First-principles data

formula, symmetry, system, method, remark, result
trigonal magnesium orthosilicate (Mg₂SiO₄), "P3̄m1, no. 164", -0.8% biaxial strain in the (0001) plane, rigid-ion Morse (force field), -, strain energy per atom 0.914 meV/atom; mean in-plane stress (negative in compression) -1.731 GPa
monoclinic Y₄Hf₃Zr₃O₁₈, "Cm, no. 8", at 7.5 GPa, PBEsol, -, calculated bandgap energy 2.79 eV
tetragonal Ir₃NiCu₂, "P4mm, no. 99", -, PBEsol, -, calculated bandgap energy 0.00 eV
monoclinic BeAs₂, "C2/c, no. 15", +0.8% biaxial strain in the (001) plane, TPSSh, -, calculated bandgap energy 0.96 eV
Be3CdHg3S7, R3m, +1% uniaxial strain along [0001], HSE06, -, calculated bandgap energy 1.11 eV
orthorhombic KNaMgCdBi₂, "Pmm2, no. 25", -, MACE-MPA-0 (machine-learned potential), without LO-TO splitting, highest optical phonon frequency at Γ 194 cm⁻¹
monoclinic Y₂WMoSi₂C, "Cm, no. 8", +2% uniaxial strain along [001], SOGGA11, -, V/N 18.2 Å^3/atom
orthorhombic Sc₄Bi₃Se, "Cmmm, no. 65", at 4.5 GPa, PBEsol, -, electronic DOS in a window of about ±0.2 eV centered on the Fermi energy 0.380 states/eV per atom
trigonal AsS₂, "P3̄m1, no. 164", -, PET-MAD-S 1.6 (machine-learned potential), doubtful: it includes the strain energy of another functional's geometry, relative energy vs. the P21 polymorph 122.4 meV/atom
trigonal NbTaInC, "P3̄m1, no. 164", -, mBEEF, -, ΔHf -0.45 eV/atom
monoclinic NiPd₅In₄, "C2/m, no. 12", -, r²SCAN+rVV10, doubtful, electronic DOS in a window of about ±0.2 eV centered on the Fermi energy 0.388 states/eV per atom
monoclinic FeBiTe, "P2₁/c, no. 14", -, revTPSS, doubtful: the gap is so narrow that the bands may be inverted, me* 0.86 m_0